Computed values

LAK run on RhTaSi [Pnma], r2SCAN structure, axes b < a < c finished: Sharvin conductance per unit area through the (111) plane = 0.147 ×10¹⁵ S/m²
TASK run on CrB-type AlHf (remark: not checked against measurements) finished: Sharvin conductance per unit area through the (111) plane = 0.728 ×10¹⁵ S/m², ballistic conductance per area, mean over all planes = 0.595 ×10¹⁵ S/m²
DFT (PBEsol) run on Sn₆NiLu₂ [Cmmm], r2SCAN structure, axes a < c < b finished: Sharvin conductance per unit area through the (111) plane = 0.469 ×10¹⁵ S/m²
r2SCAN meta-GGA run on K [Fm3̄m], r2SCAN structure finished: Sharvin conductance per unit area through the (001) plane = 0.327 ×10¹⁵ S/m², Sharvin conductance per unit area through the (110) plane = 0.326 ×10¹⁵ S/m², Sharvin conductance per unit area through the (111) plane = 0.326 ×10¹⁵ S/m²
r2SCAN+SOC run on InAu₅K₃ [Imma], r2SCAN structure, axes a < c < b finished: Sharvin conductance per unit area through the (111) plane = 0.206 ×10¹⁵ S/m²
HSE06 hybrid DFT run on TaGe₂ [P6₂22], r2SCAN structure finished: Sharvin conductance per unit area through the (0001) plane = 0.389 ×10¹⁵ S/m², Sharvin conductance per unit area through the (101̄0) plane = 0.428 ×10¹⁵ S/m², Sharvin conductance per unit area through the (112̄0) plane = 0.444 ×10¹⁵ S/m², Sharvin conductance per unit area through the (101̄1) plane = 0.440 ×10¹⁵ S/m²
HSE06 hybrid DFT run on Ru₂P [Pnma], r2SCAN structure, axes b < a < c finished: Sharvin conductance per unit area through the (001) plane = 0.298 ×10¹⁵ S/m², Sharvin conductance per unit area through the (100) plane = 0.322 ×10¹⁵ S/m², Sharvin conductance per unit area through the (010) plane = 0.219 ×10¹⁵ S/m², Sharvin conductance per unit area through the (110) plane = 0.246 ×10¹⁵ S/m², Sharvin conductance per unit area through the (101) plane = 0.305 ×10¹⁵ S/m², Sharvin conductance per unit area through the (011) plane = 0.226 ×10¹⁵ S/m²
DFT (PBEsol) run on Ru₂LaGe₂ [I4/mmm], r2SCAN structure finished: Sharvin conductance per unit area through the (001) plane = 0.614 ×10¹⁵ S/m², Sharvin conductance per unit area through the (100) plane = 0.324 ×10¹⁵ S/m², Sharvin conductance per unit area through the (110) plane = 0.350 ×10¹⁵ S/m², Sharvin conductance per unit area through the (101) plane = 0.390 ×10¹⁵ S/m², Sharvin conductance per unit area through the (111) plane = 0.360 ×10¹⁵ S/m²